When Zn2SeTe (P3m1) (+1% biaxial strain in the (0001) plane) is calculated with PET-OMat-S+D3(BJ) (machine-learned potential), the volume is 26 Å³ per atom. We ran rev-vdW-DF2 on ScNaH2F2 (R3m) and found that its volume is 12 Å³ per atom. Measurements on HfN (Fm-3m) find a formation enthalpy of -88.2 kcal/mol (B1, 298 K). When rock-salt HfN (Fm-3m) is calculated with DFT (PBE), the energy of formation is -1.8 eV per atom. When Ga3PAs2 (Cm, No. 8) is calculated with DFT (PBE), the shortest distance from As to its first shell of neighbours is 2.454 Å and the longest distance from As to its first shell of neighbours is 2.500 Å.